DFT results

formula & space group & method & remark & maximum zone-center phonon frequency (no LO-TO splitting) [cm⁻¹] \\
\hline
Au2AgGa & I4/mmm & DFT-PBEsol & without LO-TO splitting & 160 \\